- monoclinic (P21/c) ZrO2 with Sc on 12.5% of the cation sites and compensating vacancies on 3.12% of the O sites, clamped to the polar phase's (001) plane at -2% biaxial strain, in its own lowest orientation, one quasi-random Zr28Sc4O62 cell: r2SCAN+rVV10 effective coordination number of Sc 6.1, mean bond distance of Sc to its bonded neighbours 2.102 Å, effective coordination number of Zr 6.5, mean bond distance of Zr to its bonded neighbours 2.114 Å, effective coordination number of O 3.4, mean bond distance of O to its bonded neighbours 2.113 Å